MnV5Si2 (P-4m2, tetragonal) was studied in r²SCAN, where its V/N equals 12.3 Å³ per atom.